Computed values

crystal	space group	system	measured	functional	remark	result
monoclinic Ca3HfN6Zr2	No. 12	(100) surface, film 21.1 angstroms in thickness	-	r²SCAN+rVV10	-	EA 2.65 eV
Mo2VO6	P42/mnm	neutral Mo vacancy, 36-atom cell, from the pure elements	-	PBEsol	doubtful: the cell isn't fully relaxed	E_form 2.73 eV
tetragonal Cs4O4Rh	No. 87	(100) surface, film 17.2 angstroms in thickness	-	sX-LDA	not the ground state	ionization potential (IP) 2.42 eV
monoclinic Co2CuSn2	No. 13	platinum-for-cobalt substitution (11-fold site), 1 in every 12 substituted	-	PBEsol	doubtful: it relaxed to a cell whose proportions differ from the given one's by over 8%	average DOS within approximately ±0.4 eV of the Fermi level 0.689 states/eV per atom; spin polarization ratio near the Fermi energy -9.81 %; total magnetization of the cell 2.547 μ_B; largest local magnetic moment (spin contribution) 0.378 μ_B
monoclinic Ni3Ru4	No. 12	(001) surface, film 15.2 angstroms in thickness	-	PET-OMat-S (machine-learned potential)	-	γ_surf 2.46 J/m^2
tetragonal Ga2Se2Te	No. 109	lead-for-gallium substitution, 1 in every 12 substituted	-	optPBE-vdW	-	total magnetization of the cell 1 μ_B; largest local magnetic moment (spin contribution) 0.231 μ_B
cubic SnTi3	No. 221	-	-	vdW-DF-C09	-	average DOS within approximately ±0.4 eV of the Fermi level 1.500 states/eV per atom
Ta5Mo	C2/m	(100) surface, 14.7 Å film	-	HSE06	-	E_vac − E_F 3.76 eV
rhombohedral ordered Ba0.5Ca0.5Te	No. 166	-	-	r2SCAN	-	harmonic average of the effective mass of holes over crystal directions 0.387 mₑ
rhombohedral ordered Mg0.5Cd0.5Se0.5Te0.5	No. 160	zinc-for-cadmium substitution, 25% Zn substitution	-	LDA	-	calculated widest band gap in the vicinity of the Fermi level 1.078 eV; calculated HOMO-LUMO gap 1.078 eV
cubic Co2GaIr	No. 216	-	-	HISS	-	average DOS within approximately ±0.4 eV of the Fermi level 0.320 states/eV per atom; spin polarization ratio near the Fermi energy -33.03 %; largest local magnetic moment (spin contribution) 2.162 μ_B
monoclinic F8Ge2Zr	No. 12	two-dimensional crystal, 2 ML	-	HSE06	-	calculated E_g 5.87 eV
ScInGaN3	C2/m	neutral Sc vacancy, 24-atom cell, from the pure elements	-	r2SCAN	-	E_form 9.14 eV
triclinic ordered Si0.75Ge0.25SSe	No. 1	-	-	HSE06+D3	-	average nearest-neighbor distance around Ge (CN = 4) 2.290 angstrom
orthorhombic calcium silicon nitride	No. 33	germanium-for-nitrogen substitution (site 2 of 2), 1 in every 16 substituted	-	r²SCAN+D3(BJ)-ATM	-	total magnetization of the cell 1 μ_B; largest local magnetic moment (spin contribution) 0.192 μ_B
hexagonal Cu3Ni	No. 187	-	Cu0.75Ni0.25 (alloy, Fm-3m): band gap = 0 eV (metallic, no gap)	PBEsol+SOC	-	calculated E_g 0.00 eV